Computed values

| formula | space group | theory | result |
|---|---|---|---|
| ordered Hf0.5Zr0.5RhSb | R3m, No. 160 | r2SCAN | electron mass (in the ab plane) 1.4 m_e; electron mass (along c) 1.4 m_e |
| Ba3CuSb2O9 | Cc | r2SCAN+U | nearest neighbours (Sb–O) 1.93 Å; nearest neighbours (Cu–O) 1.97 Å; nearest neighbours (Ba–O) 2.65 Å |
| Sr3Pd3Zn8 | Immm | r2SCAN | width of hyperbolic range 0.00 eV; mean interband ε2 from 800 to 2500 nm 36 |
| Hf-Ni-Ir compound Hf4NiIr3 | I4/mmm, No. 139 | r2SCAN | mean Bader basin volume (Hf) 12.8 Å³; mean Bader basin volume (Ni) 15.3 Å³; mean Bader basin volume (Ir) 23.8 Å³ |